Simulation summary

Within GGA-PBEsol, the (0 0 1) facet of galena (lead sulfide) (Fm-3m, No. 225) (18.0 Å thick film) is found to have a surface energy of 0.27 J/m².
Within GGA-PBEsol, the TaInSe2 (11-20) surface (P-6m2, No. 187) (5.1 Å thick film) is found to have a work function of 4.24 eV.